diamond cubic Si in Fd-3m, No. 227, Se–O complex (Se_{Si}–O_{i}), overall spin moment 1 μB when the defect charge is +1, 0 μB when it is 0 by hybrid DFT (HSE06) -> transition level ε(+1/0) measured from the VBM 0.96 eV, transition level ε(+1/0) measured down from the CBM 0.18 eV
Cr adatom defect in free-standing monolayer MoTe2 (2H phase) by r2SCAN+rVV10 (remark: the same atoms are lower as another defect; such values missed their lab check) -> transition level ε(+1/0) measured from the VBM 0.61 eV, transition level ε(+1/0) measured down from the CBM 0.57 eV, charge-state transition energy E(+1/0) on the absolute vacuum scale -4.47 eV
ZnInGaO4 (zinc indium gallium oxide) in R3m, No. 160, Ag interstitial defect (Ag_{i}) by DD-RSH-CAM (remark: a lower state may be missing; less sure for a partly filled d or f shell; the host's gap may be too wide; this method missed its lab check) -> transition level ε(+3/+2) measured from the VBM 1.01 eV, transition level ε(+3/+2) measured down from the CBM 3.46 eV, transition level ε(+2/+1) measured from the VBM 1.50 eV, transition level ε(+2/+1) measured down from the CBM 2.97 eV
beta-Ga2O3, As-for-O substitution (As_{O}), 4-fold Ga-coordinated O site, mean distance 2.01 Å, total magnetic moment 0 μB for q = +3 and 1 μB for q = +2, metastable configuration for q = +2 by DD-r2SCAN (remark: it has rearranged away from the named sites; one charge is never the lowest (negative U)) -> transition level ε(+3/+2) measured from the VBM 4.16 eV, transition level ε(+3/+2) measured down from the CBM 1.39 eV
free-standing single layer of 1T-SnSe2 with one adsorbed oxygen atom by dielectric-dependent range-separated hybrid r2SCAN (remark: the same atoms are lower as another defect; one charge is never the lowest in HSE06 (negative U); such values missed their lab check) -> transition level ε(+2/+1) measured from the VBM 0.52 eV, transition level ε(+2/+1) measured down from the CBM 1.84 eV, charge-state transition energy E(+2/+1) on the absolute vacuum scale -6.53 eV
HfO2 (hafnium oxide) in Pca2_1, No. 29, Cu interstitial defect (Cu_{i}) by G0W0@r2SCAN + r2SCAN relaxation energies (remark: a lower state may be missing; less sure for a partly filled d or f shell; the carriers may be the host's own; the host's gap may be too narrow; not converged with the cell's size; not checked against measurements) -> transition level ε(+2/+1) measured from the VBM 2.17 eV, transition level ε(+1/-1) measured from the VBM 4.92 eV
aluminum interstitial in hydrogenated silicon nitride glass (SiN:H), 20 at.% hydrogen, lowest-energy site per supercell, averaged over supercells by PBEsol on r2SCAN geometries (remark: not checked against measurements; the glass is a bond-switching model; an electronic state is unsure; charge or spin leaves the guest in some cells; the guest binds to a flaw of the glass in some cells) -> transition level ε(+1/0) measured from the VBM 2.84 eV
alpha-Si3N4 in P31c, No. 159, Pt-for-Si substitution (Pt_{Si}), Wyckoff 6c, CN = 4 (N), d_avg = 1.74 Å by G0W0@r2SCAN + r2SCAN relaxation energies (remark: spin-orbit coupling matters here, and is left out; less sure for a partly filled d or f shell; the host's gap may be too narrow; not converged with the cell's size; not checked against measurements) -> transition level ε(+2/+1) measured from the VBM 0.60 eV, transition level ε(+1/0) measured from the VBM 1.69 eV, transition level ε(0/-1) measured from the VBM 2.79 eV, transition level ε(-1/-2) measured from the VBM 3.97 eV
zincblende ZnTe, W-for-Zn substitution (W_{Zn}) by hybrid DFT (HSE06) (remark: spin-orbit coupling matters here, and is left out; less sure for a partly filled d or f shell) -> transition level ε(+2/+1) measured from the VBM 0.49 eV, transition level ε(+2/+1) measured down from the CBM 1.84 eV, transition level ε(+1/0) measured from the VBM 1.10 eV, transition level ε(+1/0) measured down from the CBM 1.22 eV, transition level ε(0/-1) measured from the VBM 1.89 eV, transition level ε(0/-1) measured down from the CBM 0.43 eV
HfZrO4 (hafnium zirconium oxide) in Cmmm, No. 65, C-for-Zr substitution (C_{Zr}) by DD-RSH-CAM (remark: the carriers may be the host's own; a charge may not be stable) -> transition level ε(+4/+1) measured from the VBM 1.71 eV, transition level ε(+4/+1) measured down from the CBM 4.74 eV
one additional Zn atom in a densified amorphous SiO2 network, lowest-energy site per supercell, averaged over supercells by DD-PBE0 on r2SCAN geometries (remark: not checked against measurements; the glass is a bond-switching model) -> transition level ε(+2/0) measured from the VBM 5.30 eV
extra Ru atom in amorphous SiOₓ with x = 1.5, lowest-energy site per supercell, averaged over supercells by r2SCAN+rVV10 on r2SCAN geometries (remark: not checked against measurements; the glass is a bond-switching model) -> transition level ε(+1/0) measured from the VBM 0.43 eV, transition level ε(0/-1) measured from the VBM 2.51 eV
P adatom defect in free-standing monolayer MoSe2 (2H phase) by dielectric-dependent range-separated hybrid r2SCAN (remark: the same atoms are lower as another defect; such values missed their lab check) -> transition level ε(+1/0) measured from the VBM 0.60 eV, transition level ε(+1/0) measured down from the CBM 1.83 eV, charge-state transition energy E(+1/0) on the absolute vacuum scale -5.38 eV, transition level ε(0/-1) measured from the VBM 1.91 eV, transition level ε(0/-1) measured down from the CBM 0.53 eV, charge-state transition energy E(0/-1) on the absolute vacuum scale -4.08 eV
zincblende GaSb, Mn-for-Ga substitution (Mn_{Ga}) by hybrid DFT (HSE06) (remark: an unsure finite-size correction; spin-orbit coupling matters here, and is left out; may be too deep; less sure for a partly filled d or f shell; this method missed its lab check) -> transition level ε(0/-1) measured from the VBM 0.10 eV, transition level ε(0/-1) measured down from the CBM 0.78 eV
t-Te, Ti interstitial defect (Ti_{i}) by DD-RSH-CAM (remark: an unsure finite-size correction; a lower state may be missing; spin-orbit coupling matters here, and is left out; less sure for a partly filled d or f shell; this method missed its lab check) -> transition level ε(+2/+1) measured from the VBM 0.31 eV, transition level ε(+2/+1) measured down from the CBM 0.13 eV
MgO in Fm-3m, As on Mg's site by DD-RSH-CAM (remark: a charge may not be stable; the host's gap may be too wide) -> transition level ε(0/-1) measured from the VBM 6.90 eV, transition level ε(0/-1) measured down from the CBM 1.63 eV, transition level ε(-1/-2) measured from the VBM 6.99 eV, transition level ε(-1/-2) measured down from the CBM 1.53 eV, transition level ε(-2/-3) measured from the VBM 7.14 eV, transition level ε(-2/-3) measured down from the CBM 1.39 eV
AlSb in F-43m, interstitial H by hybrid DFT (HSE06) (remark: spin-orbit coupling matters here, and is left out) -> transition level ε(+1/-1) measured from the VBM 0.65 eV, transition level ε(+1/-1) measured down from the CBM 1.11 eV
4H-SiC, Au interstitial defect (Au_{i}) by DD-RSH-CAM (remark: a lower state may be missing; spin-orbit coupling matters here, and is left out; less sure for a partly filled d or f shell; the guest may have taken a host atom's site; this method missed its lab check) -> transition level ε(+2/+1) measured from the VBM 0.65 eV, transition level ε(+2/+1) measured down from the CBM 2.68 eV
monoclinic As2Se3 in P21/c, interstitial Mg by r2SCAN+rVV10 with HSE06 band edges (remark: a lower state may be missing; a charge may not be stable) -> transition level ε(+2/+1) measured from the VBM 1.33 eV, transition level ε(+2/+1) measured down from the CBM 0.67 eV
wurtzite AlN in P6_3mc, No. 186, Ga–vacancy complex (Ga_{Al}–V_{N}), ground-state configuration in each charge state by DD-r2SCAN (remark: its two charges lie on unlike sites or axes; not checked against measurements) -> transition level ε(0/-1) measured from the VBM 5.16 eV, pressure coefficient of ε(0/-1) − EV 9 meV/GPa, pressure coefficient of the energy separation from the (0/-1) level up to the CBM 35 meV/GPa
rhombohedral GeTe, Si-for-Te substitution (Si_{Te}) by DD-RSH-CAM + a hydrogenic model with r2SCAN's band mass (remark: spin-orbit coupling matters here, and is left out; this method missed its lab check) -> transition level ε(0/-1) measured from the VBM 0.00 eV, transition level ε(0/-1) measured down from the CBM 0.55 eV, transition level ε(-1/-2) measured from the VBM 0.00 eV, transition level ε(-1/-2) measured down from the CBM 0.55 eV
wurtzite GaN, Mn–vacancy complex (Mn_{Ga}–V_{Ga}), overall spin moment 1 μB when the defect charge is +2, 2 μB when it is +1 by HISS (remark: the spin is unsure; may be a broken-symmetry spin state; this method missed its lab check) -> transition level ε(+2/+1) measured from the VBM 1.04 eV, transition level ε(+2/+1) measured down from the CBM 3.02 eV
CuAu-I GaAlAs2, Ta-for-Ga substitution (Ta_{Ga}), alloy with ordered site occupancies by DD-RSH-CAM (remark: spin-orbit coupling matters here, and is left out; less sure for a partly filled d or f shell) -> transition level ε(+2/+1) measured from the VBM 0.30 eV, transition level ε(+2/+1) measured down from the CBM 1.73 eV, transition level ε(+1/0) measured from the VBM 0.83 eV, transition level ε(+1/0) measured down from the CBM 1.21 eV
alpha-quartz GeO2 in P3121, As on Ge's site by G0W0@r2SCAN + r2SCAN relaxation energies (remark: the host's gap may be too narrow; not converged with the cell's size; not checked against measurements) -> transition level ε(+1/-1) measured from the VBM 4.89 eV
cubic Sc2O3, C-for-O substitution (C_{O}) by DD-RSH-CAM (remark: the host's gap may be too wide) -> transition level ε(+4/+2) measured from the VBM 3.66 eV, transition level ε(+4/+2) measured down from the CBM 3.62 eV, transition level ε(+2/+1) measured from the VBM 4.01 eV, transition level ε(+2/+1) measured down from the CBM 3.27 eV, transition level ε(-1/-2) measured from the VBM 4.94 eV, transition level ε(-1/-2) measured down from the CBM 2.34 eV
hexagonal La2O3 in P-3m1, Y on La's site, net spin 0 μB at charge 0 and 1 μB at charge -1 by HISS (remark: the host itself traps this carrier about as well; this method missed its lab check) -> transition level ε(0/-1) measured from the VBM 5.79 eV, transition level ε(0/-1) measured down from the CBM 0.10 eV
1T-HfS2 in P-3m1, Ge on S's site by r2SCAN+rVV10 with HSE06 band edges (remark: not converged with the cell's size) -> transition level ε(+4/0) measured from the VBM 1.17 eV, transition level ε(+4/0) measured down from the CBM 0.69 eV
substitutional N on the B site (N_B) in freestanding monolayer h-BN by r2SCAN+rVV10 (remark: such values missed their lab check) -> transition level ε(+1/0) measured from the VBM 0.77 eV, charge-state transition energy E(+1/0) on the absolute vacuum scale -5.27 eV, transition level ε(0/-1) measured from the VBM 5.00 eV, charge-state transition energy E(0/-1) on the absolute vacuum scale -1.04 eV
single Se vacancy in a freestanding GaSe monolayer by hybrid DFT (HSE06) (remark: a charge is only barely stable; such values missed their lab check) -> transition level ε(+2/+1) measured from the VBM 0.09 eV, transition level ε(+2/+1) measured down from the CBM 2.76 eV, charge-state transition energy E(+2/+1) on the absolute vacuum scale -6.22 eV
CuAu-type InGaAs2, antisite As on the In sublattice (As_{In}), overall spin moment 0 μB when the defect charge is +2, 1 μB when it is +1 by hybrid DFT (HSE06) -> transition level ε(+2/+1) measured from the VBM 0.39 eV, transition level ε(+2/+1) measured down from the CBM 0.24 eV
CH2 at an sulfur site in freestanding monolayer 2H-MoS2 by hybrid DFT (HSE06) (remark: such values missed their lab check) -> transition level ε(0/-1) measured from the VBM 2.47 eV, transition level ε(0/-1) measured down from the CBM -0.25 eV, charge-state transition energy E(0/-1) on the absolute vacuum scale -3.90 eV
interstitial Al in amorphous MgSiO3, lowest-energy site per supercell, averaged over supercells by HSE06 on r2SCAN geometries (remark: not checked against measurements; a learned potential made the glass; charge or spin leaves the guest in some cells; an electronic state is unsure) -> transition level ε(+1/0) measured from the VBM 5.02 eV